Calculated properties

compound, space group, system, method, remark, result
Ba2IrO4, "I4/mmm, #139", "C at the O position (next to 1 Ir), 1 of 20 replaced", DFT-HSE06, -, density of states within about 0.4 eV of the Fermi level 0.282 states/eV per atom
CoPtNi3Cu2Al7, "Amm2, #38", -, DFT (LDA), -, density of states within about 0.4 eV of the Fermi level 0.341 states/eV per atom
TiSn2S6, "P-31m, #162", -, LDA+SOC, "doubtful: the average over energy may be far from the value at the Fermi level itself, and can even change the other way", density of states within about 0.4 eV of the Fermi level 0.280 states/eV per atom
Zr3PdHg4, "I4/mmm, #139", -, DFT-PBEsol, -, density of states within about 0.4 eV of the Fermi level 0.940 states/eV per atom; shear modulus (Hill average) 32.37 GPa; Young's modulus (Hill average) 88.93 GPa; highest zone-centre vibration of the computed cell 203.8 cm⁻¹; Poisson's ratio (Hill average) 0.374; longitudinal speed of sound in a polycrystal 3.617 km/s
CaCd2, P63/mmc, "W substituting for Ca, 1 in 12", DFT-r2SCAN, -, density of states within about 0.4 eV of the Fermi level 0.506 states/eV per atom
Hf3ZrIn3, P63/m, "neutral B interstitial, 28-atom cell", r²SCAN+SOC, -, density of states within about 0.4 eV of the Fermi level 0.633 states/eV per atom
Y5Si3, "P6_3/mcm, #193", "Cd at the Si position, Cd doping level: 16.7%", DFT-HSE06, -, density of states within about 0.4 eV of the Fermi level 0.544 states/eV per atom
Mg5Ag4Cu, "P4/mmm, #123", "neutral Mg vacancy defect (site 1 of 3), 40-atom host supercell", DFT-PBEsol, -, density of states within about 0.4 eV of the Fermi level 0.303 states/eV per atom